Calculated properties

| Formula | Space group | Functional | Cell volume per atom [Å³/atom] |
|---|---|---|---|
| AgVWO6 | Cm | r²SCAN | 13.0 |